Calculated properties

trigonal MnFeCo<sub>4</sub>Ni<sub>2</sub> (space group P3m1) / PET-OMat-S (machine-learned potential) / V/N: 10.9 Å^3/atom